First-principles data

With r2SCAN+rVV10, we obtain for an unsupported 5-cation-layer ZrO₂ (-111) slab cleaved from the monoclinic P21/c phase (surface loading of 5 H₂O for every 44 Å² of each face) (remark: not checked against measurements) an average bond length of 3-fold coordinated surface O of 2.13 angstrom, an average Bader charge of 3-fold coordinated surface O of -1.31 e, an average bond length of 4-fold coordinated surface O of 2.19 angstrom, an average Bader charge of 4-fold coordinated surface O of -1.35 e, an average M–OH bond length for surface OH coordinated to 1 cation of 2.18 angstrom and an average Bader charge of surface OH bonded to 1 cation of -0.69 e.
Calculations on a cubic HfO₂ (111) slab model (space group P-43m, 3 cation layers, no substrate) (both faces clean, not allowed to lower its symmetry) with r2SCAN+rVV10 (remark: not checked against measurements; keeps its phase only while its symmetry is held) yield an average metal–oxygen bond distance for O bonded to 3 cations on the side with the higher vacuum level of 2.21 angstrom, an average Bader charge of 3-fold cation-coordinated oxygen at the higher-vacuum-level surface of -1.35 e, an average metal–oxygen bond distance for O bonded to 4 cations on the side with the higher vacuum level of 2.18 angstrom and an average Bader charge of 4-fold cation-coordinated oxygen at the higher-vacuum-level surface of -1.34 e.
Calculations on a substrate-free Hf₀.₅Zr₀.₅O₂ film with a thickness of 4 cation layers, cut parallel to the (101) plane of the polar Pca21 crystal (polar c axis, layer-by-layer Hf/Zr ordering, coverage of 3 H₂O on each face with 1 H⁺ relocated from the positive to the negative face, both per 37 Å²) with r2SCAN+rVV10 (remark: not checked against measurements) yield a mean bond distance from O to its 3 nearest-neighbor cations at the surface the polarization points away from of 2.12 angstrom, an average partial charge (Bader) of O with cation coordination number 3 at the negative polar surface of -1.32 e, a mean metal–OH distance for OH bonded to 1 metal atom at the negative polar face of 2.20 angstrom, an average Bader charge of OH coordinated to 1 cation on the negatively polarized surface of -0.70 e, an average cation–OH bond length for 2-fold coordinated OH on the negative polar surface of 2.21 angstrom and a ⟨q_Bader⟩ for OH coordinated by 2 cations on the negative polar face of -0.71 e.
Calculations on a freestanding Al₂O₃ thin film with (001) surfaces and 6 cation layers derived from the bulk θ structure (C2/m) (indexed on a 11.8 × 2.9 × 5.6 Å cell, 2×1 cell, with 2 × (O replaced by NH) on each face per 34 Å² cell) with r2SCAN+rVV10 (remark: not checked against measurements) yield an average bond length of 3-fold coordinated surface O of 1.87 angstrom, an average Bader charge of 3-fold coordinated surface O of -1.67 e, an average bond length of 4-fold coordinated surface O of 1.93 angstrom and an average Bader charge of 4-fold coordinated surface O of -1.69 e.
Calculations on an isolated ZnO(10-10) slab of 2 cation planes built from the P6_3mc wurtzite phase (adsorbate-free) with r2SCAN+rVV10 (remark: not checked against measurements; the film left that phase as it relaxed, and what it became depends on the search) yield an average bond length of 3-fold coordinated surface O of 1.87 angstrom, an average Bader charge of 3-fold coordinated surface O of -1.22 e, an average bond length of 4-fold coordinated surface O of 1.96 angstrom and an average Bader charge of 4-fold coordinated surface O of -1.26 e.